Computed values

Formula, Symmetry, Case, Method, Remark, Result
Hf5S8, R-3m, -, r²SCAN-L, -, DOS within ~0.4 eV of EF 0.324 states/eV per atom
GaAlCo₆Fe₄, "C2/m, monoclinic", -, DFT-r2SCAN, -, DOS within ~0.4 eV of EF 0.284 states/eV per atom; spin polarization near EF 17.74 %; max. atomic spin moment ms 2.975 μB; excess enthalpy over a mechanical mixture of Cmmm Fe₂Co₃Al and Cmmm Fe₂Co₃Ga -0.043 meV atom⁻¹
Sn₄Pd₃IrCa₂, "P4̄m2, tetragonal", -, DFT-r2SCAN, -, DOS within ~0.4 eV of EF 0.432 states/eV per atom
PdCo2RhO6, R3, -, vdW-DF2, -, DOS within ~0.4 eV of EF 0.467 states/eV per atom; spin polarization near EF 33.37 %; max. atomic spin moment ms 0.367 μB
Ti6AlAs2, P31m, "neutral As vacancy, 27-atom cell", optB88-vdW, -, DOS within ~0.4 eV of EF 0.899 states/eV per atom
Ga₂S₂Te, -, "Bi(Te) center in a sheet, 1/12 substitution", DFT-r2SCAN, -, DOS within ~0.4 eV of EF 0.195 states/eV per atom
Si₄C, "C2/m, monoclinic", -, DFT-PBEsol, -, DOS within ~0.4 eV of EF 0.189 states/eV per atom
calcium iridate, "P6₃22, hexagonal", "Sb(Ir) center, 1/6 substitution", AM05, -, DOS within ~0.4 eV of EF 0.386 states/eV per atom
Ni₃TiSi₄, "Pmc2₁, orthorhombic", "neutral V(Ni) center (8-fold site), supercell of 32 atoms", DFT-HSE06, -, DOS within ~0.4 eV of EF 0.303 states/eV per atom
Al₄Nb₇TiC₄, "P3m1, trigonal", "Ge(C) center (site 2 of 4), 6.25% Ge-doped", r²SCAN+SOC, -, DOS within ~0.4 eV of EF 0.352 states/eV per atom
D019 Fe3Ga, P63/mmc, "Li substituting for Ga, 1 in 6", DFT-r2SCAN, -, DOS within ~0.4 eV of EF 0.626 states/eV per atom; spin polarization near EF -47.34 %; total spin moment ms of the cell 45.31 μB; max. atomic spin moment ms 2.699 μB
ZnAuPd₂, "P4/mmm, tetragonal", "neutral Au(Zn) center, supercell of 32 atoms", BLYP, -, DOS within ~0.4 eV of EF 0.277 states/eV per atom
Sc₅N₄, "R3̄m, rhombohedral", -, DFT (LDA), -, DOS within ~0.4 eV of EF 0.312 states/eV per atom
ZnPt₉Hf₂, "P4/mmm, tetragonal", "Pd(Pt) center (site 2 of 4), 1/18 substitution", r²SCAN+SOC, -, DOS within ~0.4 eV of EF 0.497 states/eV per atom
Nb3S4, P63/m, "C substituting for S (6-fold site), 1 in 16", DFT-r2SCAN, -, DOS within ~0.4 eV of EF 0.396 states/eV per atom
NbCu2, P6/mmm, "Mo substituting for Nb, 1 in 12", DFT-r2SCAN, -, DOS within ~0.4 eV of EF 0.365 states/eV per atom
AgZnIn, P3m1, -, DFT-r2SCAN, -, DOS within ~0.4 eV of EF 0.300 states/eV per atom
Al₄IrCaSi₂, "P4/mmm, tetragonal", -, DFT-HSE06, -, DOS within ~0.4 eV of EF 0.168 states/eV per atom
Ti₃Zr₃Sc₂P₄, "Pmm2, orthorhombic", -, r²SCAN+rVV10, -, DOS within ~0.4 eV of EF 0.662 states/eV per atom
FeMnMg₆O₈, "P4/mmm, tetragonal", "S(O) center (next to 6 Mg), 1/16 substitution", DFT-r2SCAN, doubtful, DOS within ~0.4 eV of EF 0.054 states/eV per atom
SnCu₂AgSe₄, "I4̄2m, tetragonal", "neutral Sn(Se) center, supercell of 32 atoms", DFT-HSE06, "doubtful: the run may have ended in a false, metastable or unconverged electronic or spin state", DOS within ~0.4 eV of EF 0.275 states/eV per atom
Au₆NiMg, "P4/mmm, tetragonal", -, DFT-HSE06, -, DOS within ~0.4 eV of EF 0.288 states/eV per atom
GaNiSc₂, "P4/mmm, tetragonal", -, DFT-PBEsol, -, DOS within ~0.4 eV of EF 0.634 states/eV per atom
TaHfK₂O₆, "Fm3̄m, cubic", "Sr(K) center, 1/8 substitution", SG4, -, DOS within ~0.4 eV of EF 0.411 states/eV per atom